Simulation summary

TaSiC<sub>2</sub> [P6<sub>3</sub>mc], N<sub>C</sub> center (next to 4 Si), 12.5% N / DFT-PBEsol / density of states within about 0.4 eV of the Fermi energy: 0.307 states/eV per atom
β-Ge3N4 [P63/m] / HSE06@PBE / calculated E<sub>g</sub>: 3.64 eV